Simulation summary

PET-OMAD-S (machine-learned potential) run on KSrBr3 in P4/mbm, tetragonal, in the unit cell of KSrCl3 finished: isotropic shear modulus μ (Hill approximation) = 7.82 GPa, Young's modulus (Voigt–Reuss–Hill average) = 21.98 GPa, C11 = 46.11 GPa, C12 = 44.03 GPa, C13 = 16.53 GPa, C33 = 107.7 GPa